Calculated properties

| Formula | Symmetry | System | Functional | Remark | Result |
|---|---|---|---|---|---|
| ZrO2:Ga (12.5 cat%) in the monoclinic P21/c phase with compensating V_O on 3.12% of sites | - | in-plane lattice fixed to the polar phase's (111) plane at +2% biaxial strain, most stable orientation of this phase, one Zr28Ga4O62 special quasirandom structure | r2SCAN+rVV10 | not checked against measurements | calculated band gap (counting any defect levels) 4.18 eV |
| wurtzite GaN | - | cadmium–vacancy defect pair (Cd_Ga–V_N), overall spin moment 1 μB when the defect charge is +1, 0 μB when it is 0 | HISS | one charge is never the lowest (negative U); such values missed their lab check | vertical emission energy if radiative (electron capture at charge +1) 2.07 eV; vertical photoionization energy (electron release from charge 0) 3.87 eV; vertical emission energy if radiative (hole capture at charge 0) 0.19 eV; vertical photoionization energy (hole release from charge +1) 1.99 eV |
| amorphous form of Ga2O3 | - | Ga atom (bonded to 4 O at 1.85 to 1.88 Å), sample 2, generated by quenching, no defect introduced | r²SCAN | such values missed their lab check; a learned potential made the glass | quadrupole coupling C_Q of ⁷¹Ga -11.5 MHz; field-gradient asymmetry η 0.61 |
| amorphous MgAl2O4 network | - | reaction Mg-O + H2O → Mg-OH + H-O of one molecule with one Mg-O bond, at one 1.97 Å bond picked for a low transition state, with the attacked Mg bonded to 5 O, and the leaving O to 1 Al and 2 Mg at angles of 94° and 137° to the bond, before the molecule comes | r2SCAN+rVV10 | a learned potential made the glass | Bader charge of the attacked Mg 1.68 e; Bader charge of the leaving O -1.64 e |
| the reaction WCl5* + AlH3Cl* → WHCl5* + AlH2Cl* on W(110) | - | - | RPBE//rev-vdW-DF2 | the barrier may be far too high, as the path may not begin at the reactant's lowest pose; only an estimate, as no saddle converged | activation barrier from the separately adsorbed reactants 2.17 eV |
| bulk non-polar orthorhombic (Pbcn) ZrO2 | - | - | r2SCAN+rVV10 | not checked against measurements; the Pbcn crystal isn't quite a minimum | volume per cation 36.59 Å³; energy relative to the bulk monoclinic (P21/c) phase 142.5 meV per cation |
| CCHCHCCCH2CH2CO* dissociation into CCH2CH2CO* and CCHCHC* on Ru(0001) | - | - | RPBE//rev-vdW-DF2 | - | activation barrier from the adsorbed reactant 0.56 eV |
| anatase TiO2 | - | aluminum–hydrogen defect pair (Al_Ti–H_i), defect charge 0, C1 point symmetry | RPBE at r2SCAN's lattice | - | bond length H-O (at the defect) 0.980 Å; distance H···O (to the nearest acceptor that the defect's H faces) 2.102 Å; mean distance from Al to 5 O neighbours (for the defect's Al) 1.896 Å |
| SrCd2Ge2 | I4/mmm | r2SCAN structure | LAK + Boltzmann transport with a constant mean free path | not checked against measurements | transverse orbital magnetoresistance Δρ/ρ (averaged over three axes, with field times mean free path at 100 T nm) 2.9 %; transverse orbital magnetoresistance Δρ/ρ (averaged over three axes, with field times mean free path at 1000 T nm) 70 %; longitudinal orbital magnetoresistance Δρ/ρ (averaged over three axes, with field times mean free path at 100 T nm) 1.5 %; longitudinal orbital magnetoresistance Δρ/ρ (averaged over three axes, with field times mean free path at 1000 T nm) 16 % |
| C | Fd-3m | Nb on C's site, charge +1, Nb relaxed off the site, no free-carrier scattering, 1e20 defects/cm³ | r2SCAN + T-matrix and Boltzmann transport | this method missed its lab check on dopants that give free carriers | mean phonon-defect scattering rate from the force-constant change alone (4 THz) 0.39 ns⁻¹; mean phonon-defect scattering rate from the force-constant change alone (6 THz) 2.1 ns⁻¹; mean phonon-defect scattering rate from the force-constant change alone (8 THz) 7.4 ns⁻¹; mean phonon-defect scattering rate from the force-constant change alone (12 THz) 61 ns⁻¹; mean phonon-defect scattering rate from the force-constant change alone (16 THz) 190 ns⁻¹; mean phonon-defect scattering rate from the force-constant change alone (24 THz) 150 ns⁻¹ |
| silanol-terminated SiO2(101) in the α-cristobalite structure, αOH = 4.9 OH/nm² (single silanols only) | - | reaction O-Hf(NEtMe)3* + O3 → O-Hf(NEtMe)2(NMeCHMe-OOOH)* (oxidant's insertion; following O-H* + Hf(NEtMe)4 → O-Hf(NEtMe)3* + HNEtMe; the grafted Hf is bonded to one O and one OH of the surface), 1.63 nm² slab cell | transition-state theory on HSE06-D3(BJ)//r2SCAN+rVV10 | not checked against measurements; a higher saddle may lie on the way; a spin crossing wasn't calculated; an electron probably moves on adsorption; its electronic state is in doubt; one determinant describes ozone poorly; the surface has already gained unpaired spins | log10 of the rate constant of crossing the barrier in s⁻¹ (from the adsorbed state, 100 °C) 8.0; log10 of the rate constant of crossing the barrier in s⁻¹ (from the adsorbed state, 200 °C) 9.1; log10 of the rate constant of crossing the barrier in s⁻¹ (from the adsorbed state, 300 °C) 9.8; log10 of the rate constant of crossing the barrier in s⁻¹ (from the adsorbed state, 400 °C) 10.4 |
| interstitial C at the Σ3 (112)[1-10] symmetric tilt grain boundary in CsCl-type RuAl | - | 4.59 solute atoms per nm² | r2SCAN + Landauer transport | this method missed its lab check on pure metals' clean boundaries | specific resistance added to the clean boundary's 1.29 fΩ m²; specific resistance 1.94 fΩ m²; mean electron reflection probability 72.6 %; Landauer conductance per area 0.3742 ×10¹⁵ S/m² |
| wet-chemical oxidation of the Si-H bond in a SiH(SiH3)2-H cluster representing silicon by aqueous HO2⁻ | - | 1 further explicit water, etchant at 1 mol/L, multistep oxidation | ωB97M-V/SMD//B3LYP-D4 | this method missed its lab check; with so few waters the separated reactants lie too high, so the etchant seems too reactive | electronic energy of the reactant complex relative to the separated reactants -27.0 kJ/mol; electronic energy of the first transition state relative to the separated reactants (Si-O forms) -29.2 kJ/mol; electronic energy of the intermediate relative to the separated reactants (adduct) -43.4 kJ/mol; electronic energy of the product complex relative to the separated reactants -464.6 kJ/mol |
| amorphous In-Zn oxide (In:Zn = 5:1) | - | O atom (bonded to 4 In; 3.67 Å from the defect) at interstitial H (charge -1; as a hydroxyl; nearest metals In at 2.5 Å, In at 2.6 Å, In at 2.6 Å, In at 2.7 Å and In at 3.0 Å) | r²SCAN | such values missed their lab check; a learned potential made the glass; it may ionize in a larger cell; metals trap two of the electrons, and in HSE06 such forms are almost never as stable as charge +1; includes a lasting rearrangement of the glass | quadrupole coupling C_Q of ¹⁷O -2.12 MHz; field-gradient asymmetry η 0.48 |
| adsorbed CH3CH(CH3)NH2 on Ni/Si-terminated NiSi(111) | - | - | r2SCAN+rVV10//rev-vdW-DF2 | the same calculation in rev-vdW-DF2 missed its lab check on binding energies | harmonic free energy of adsorption at 10 Pa (200 °C) -0.48 eV; harmonic free energy of adsorption at 10 Pa (300 °C) -0.22 eV; harmonic free energy of adsorption at 10 Pa (400 °C) 0.03 eV |
| monoclinic (P21/c) ZrO2 with C on 12.5% of the cation sites | - | stress-free, one quasi-random Zr28C4O64 cell | r²SCAN | not checked against measurements | mean optical permittivity 4.47 |